{"formula": "amorphous HfO2 with 6.7 OH per 100 Å² of surface", "case": "reaction O-[C3H9Si]* + Y(MeCp)3 → O-Y(MeCp)2* + [C3H9Si]MeCp (Y(MeCp)3 = tris(methylcyclopentadienyl)yttrium) at a full inhibitor layer of (dimethylamino)trimethylsilane (bound by SiMe3(NMe2) + H* → SiC3H9* + C2H7N; 2.5 per nm²), 1.19 nm² of surface per supercell", "xc": "ωB97M-V//r2SCAN+rVV10", "remark": "not checked against measurements; from a constrained structure, not a true saddle; one patch of a glass that a learned potential made", "apparent activation energy relative to the separated reactants [eV]": 2.79, "ETS − EIS, with the adsorbed state as initial state (IS) [eV]": 3.86}
{"formula": "methylated amorphous SiO2 as a model for SiOCH, with 2.8 Si–CH3 nm⁻² and 1.4 OH nm⁻²", "case": "reaction [C4H9O3P]H* + Ru(EtCp)(dmpd) → [C4H9O3P]Ru(EtCp)* + Hdmpd (Ru(EtCp)(dmpd) = (2,4-dimethylpentadienyl)(ethylcyclopentadienyl)ruthenium) at a full inhibitor layer of butylphosphonic acid (bound by BuPO3H2 + OH* → PC4H10O3* + H2O; 0.7 per nm²), lateral cell area 1.45 nm², under 10 Pa of gas", "xc": "transition-state theory on ωB97M-V//r2SCAN+rVV10", "remark": "not checked against measurements; from a constrained structure, not a true saddle; one patch of a glass that a learned potential made; the slab may have a lower form; the top may be a constrained point on the way into the layer; with estimated vibrations", "log10 of the net turnover frequency in s⁻¹ at 150 °C, neglecting competing reactions": -11.0, "log10 of the net turnover frequency in s⁻¹ at 250 °C, neglecting competing reactions": -9.1, "log10 of the net turnover frequency in s⁻¹ at 350 °C, neglecting competing reactions": -7.8}
{"formula": "bare Cu(111) slab", "case": "(1-ethyl-1,4-cyclohexadiene)(ethylbenzene)ruthenium adsorbed on a full inhibitor layer of pyridine (bound by pyridine → C5H4N* + ½ H2; 4.7 per nm²), lateral cell area 1.48 nm², under 10 Pa of gas", "xc": "transition-state theory on r2SCAN+rVV10", "remark": "not checked against measurements; with estimated vibrations", "log10(θ) at adsorption-desorption equilibrium for the intact molecule, 250 °C, reactions ignored": -9.2}
{"formula": "bare W(110) slab", "case": "reaction Mo(CO)6 → Mo(CO)6* (between the inhibitors) at a full inhibitor layer of (dimethylamino)dimethyl(octyl)silane (bound by SiMe2(nOct)(NMe2) → SiC11H26N* + CH3*; 1.3 per nm²), 1.48 nm² of surface per supercell", "xc": "rev-vdW-DF2//r2SCAN+rVV10", "remark": "not checked against measurements; the inhibitors move aside, over an unknown barrier; the top may be a constrained point on the way into the layer", "apparent activation energy relative to the separated reactants [eV]": 0.08, "ETS − EIS, with the adsorbed state as initial state (IS) [eV]": 0.64}